First-principles data

Task: estimate the DD-PBE0 on HSE06 geometries result for a substitutional magnesium impurity at the hafnium site paired with a substitutional nitrogen impurity at the oxygen site in polar orthorhombic hafnium dioxide (Pca2<sub>1</sub>, orthorhombic) (charge +2, spin 1/2, on the O site with 3 Hf at a mean 2.10 Å, about C1 symmetry) (remark: the electron may be partly the host's own).
Answer: total net spin on hafnium atoms 0.02 electrons, total net spin on magnesium atoms 0.00 electrons, total net spin on nitrogen atoms 0.59 electrons and total net spin on oxygen atoms 0.38 electrons